Computed values

Al₂InGaO₆ (space group R3) was studied in GGA-PBEsol (remark: doubtful), where its hole effective mass mh* harmonically averaged over directions equals 1.681 m₀.